[Boltzmann transport at a constant relaxation time (r²SCAN's bands fitted to HSE06's, with spin-orbit coupling)] Al₂SiTe (I-42d, #122), temperature: 900, bands: hse06, doping: 19: S (ne = 10¹⁹ cm⁻³, T = 900 K, constant τ) = -434 uV/K, m*_cond (10¹⁹ electrons/cm³, 900 K) = 0.45 m₀, Fermi surface complexity factor at an electron concentration of 10¹⁹ cm⁻³ and 900 K = 3.2, doping-optimized n-type power factor at 900 K for a 10 fs scattering time = 47.2 μW/(cm K²), peak thermoelectric power factor (PF) for electrons along the most favorable axis at 900 K with a constant relaxation time of 10 fs = 58.4 μW/(cm K²), peak σS² along the most favorable axis relative to σS² along the least favorable axis at equal n-type doping (900 K) = 2.3
[HSE06+D3] Bi₂Sb₂S₃ (R-3m, #166) (remark: without spin-orbit coupling): calculated energy gap = 0.00 eV
[r²SCAN, of the electrons alone, at long wavelengths] Li₂HgSiO₄ (I-42m, #121): optical birefringence = 0.169, refractive index = 1.918
[G₀W₀@r²SCAN] Sr4TlSn3 (Pmm2): G0W0 quasiparticle lifetime of electrons 2 eV above the Fermi level = 5.8 fs, electron λ_inel (2 eV, G₀W₀) = 2.5 nm, electron λ_inel (5 eV, G₀W₀) = 0.7 nm, G0W0 hole lifetime at 2 eV = 3.1 fs, hole λ_inel (2 eV, G₀W₀) = 1.2 nm
[r2SCAN meta-GGA] CoGa₄(10-10) slab (R-3m, #166), no spin (remark: perhaps lowered by a distortion): E_surf = 0.99 J m-2
[r²SCAN+rVV10] InAsO₃ (Pnma, #62): bulk modulus = 131 GPa
[r2SCAN meta-GGA] Sc₂Rh₃Au₃ (P4mm, #99): elastic shear modulus = 68 GPa, Young modulus = 180 GPa
[r2SCAN meta-GGA] La₃AlO₆ (Cmc2₁, #36): electronic contribution to the dielectric constant = 3.90
[r2SCAN meta-GGA] B2 WMo: volumetric mass density = 14.74 g cm⁻³, decomposition energy (negative if stable) = -5 meV per atom, energy of cohesion = 6.81 eV per atom, electronic density of states at the Fermi level N(EF) = 0.45 per eV per atom
[r2SCAN meta-GGA] Al2GeSe (I-42d): r2SCAN-BTE phonon thermal conductivity at 300 K, maximised over all directions = 22.82 W/(m K)
[DFT-LDA] Y₃Pd₂(21-31) slab (R-3, #148): work function = 3.59 eV
[r2SCAN meta-GGA] CsGaO₂(111) slab (Fd-3m, #227): ionization energy = 3.37 eV
[GGA-PBEsol] Tm₆Ni₂Sn (Immm, #71): volumetric mass density = 9.94 g cm⁻³, electronic density of states at the Fermi level N(EF) = 0.83 per eV per atom
[optB86b-vdW] BaSi (Cmcm): volumetric mass density = 4.49 g cm⁻³, decomposition energy (negative if stable) = -26 meV per atom, electronic density of states at the Fermi level N(EF) = 0.31 per eV per atom; vs experimental value: density 4.433 g/cm³ (X-ray)
[Boltzmann equation in r²SCAN] Mg₂Si₂AsP₃ (C2, #5): proportion of κL due to wave-like phonon tunnelling at 300 K (Boltzmann equation, r2SCAN) = 0.53 %, ratio of κL in the most conductive direction to that in the least conductive at 300 K (Boltzmann transport, r²SCAN) = 1.21, r2SCAN BTE phonon thermal conductivity κph in the direction of poorest heat conduction at 300 K = 18.42 W/(m K), r2SCAN Boltzmann-equation mean phonon linewidth relative to frequency at 300 K = 0.62 %, average κL (r2SCAN, 300 K) = 19.91 W/(m K)
[r2SCAN meta-GGA] SrNi₂Ge₂ (I4/mmm, #139): volumetric mass density = 6.53 g cm⁻³, decomposition energy (negative if stable) = -16 meV per atom, energy of cohesion = 4.28 eV per atom, electronic density of states at the Fermi level N(EF) = 0.59 per eV per atom